Within HSE06 on r²SCAN geometries, the metal with the most spin at an O vacancy (charge +1) in amorphous In-Ga oxide (In:Ga = 3:1) (remark: not checked against measurements; a learned potential made the glass; this method's Ga and In couplings were 30 to 70% too small in two measured radicals; the isotropic part lacks core polarization; such forms are almost never the stable ones; some sites may ionize in a larger cell) is found to have an average isotropic hyperfine coupling of gallium-69 over 10 sites where that is Ga of 1609 MHz, an isotropic ⁶⁹Ga hyperfine coupling, lowest of 10 sites where that is Ga of 977 MHz, a highest isotropic hyperfine coupling of gallium-69 over 10 sites where that is Ga of 2331 MHz and a 1σ spread of ⁶⁹Ga A_iso over 10 sites where that metal is Ga of 448 MHz. palladium interstitial in amorphous Ru₈₀P₂₀ (initial guess: largest voids, structure relaxed, mean across sites) was studied in r2SCAN meta-GGA (remark: not checked against measurements; a learned potential made the glass; some hops don't start from their lowest state), where its saddle-point energy of the lowest-barrier hop relative to bulk Pd equals 2.09 eV. F migration by the interstitial mechanism in Au (Fm-3m) was studied in r²SCAN + harmonic transition-state theory (remark: not checked against measurements; most of the impurity would be trapped at vacancies, so a measured diffusivity would be lower), where its base-10 logarithm of the diffusivity D (m²/s) at 100 °C equals -11.5, its base-10 logarithm of the diffusivity D (m²/s) at 400 °C equals -9.3, its base-10 logarithm of the diffusivity D (m²/s) at 800 °C equals -8.3, its Arrhenius activation energy E_a of diffusion at 400 °C equals 0.36 eV and its log10 of the diffusion pre-exponential factor D_0 (m²/s) at 400 °C equals -6.6. The Al_Ga–Ca_Ga center in monoclinic gallia (charge 0, spin 1/2, on the Ga site with 6 O at a mean 2.00 Å and the Ga site with 6 O at a mean 2.00 Å, about C1 symmetry, nucleus: O with 1 Ga at 1.92 Å, 1 Al at 1.96 Å and 1 Ca at 2.32 Å, with the most spin) was studied in HSE06 hybrid DFT, where its ¹⁷O HFC principal value A_ii (lowest in magnitude) equals 71.8 MHz, its ¹⁷O A-tensor eigenvalue of intermediate magnitude equals 74.3 MHz, its ¹⁷O A-tensor eigenvalue of largest magnitude equals -301 MHz and its core spin-polarisation contribution to A_iso(¹⁷O) equals 105 MHz.